compound, system, theory, remark, fraction of reflected electrons with conserved in-plane wavevector, interband reflection probability of electrons
MnP-type PdSi(010) under a thin melt-quenched Al2O3 layer, "layer of 51 atoms per nm², mean of 2 samples, 137 Å² surface cell", r²SCAN, not checked against measurements; a learned potential made the layer, 0.44, 0.57